DFT results

According to PET-OMat-S (machine-learned potential), hcp silver (remark: without LO-TO splitting) has a highest optical phonon frequency at Γ of 158 cm⁻¹.
At the PET-MAD-S 1.6 (machine-learned potential) level, AlGa2NAs2 (space group I-4m2) (remark: without LO-TO splitting) shows a highest optical phonon frequency at Γ of 489 cm⁻¹.